compound  case  theory  TS bond length of the new Si-N bond [angstrom]  TS bond length of the new H-O bond [angstrom]  H···H distance at the TS (bond formation) [angstrom]  saddle-point distance R(N···H) of the bond broken in the reaction [angstrom]  saddle-point distance R(O···H) of the bond broken in the reaction [angstrom]  saddle-point distance R(Si···H) of the bond broken in the reaction [angstrom]
hydroxylated α-cristobalite SiO2(101) (single silanols, 4.9 OH/nm²)  reaction O-SiH2(NHtBu)* + NH3 → O-SiH(NH2)(NHtBu)* + H2 (co-reactant's ligand exchange; following O-H* + SiH2(NHtBu)2 → O-SiH2(NHtBu)* + tBuNH2; the grafted Si is bonded to one O of the surface), in-plane supercell area of 1.63 nm²  r²SCAN+rVV10  1.87  1.52  0.87  1.08  1.38  1.82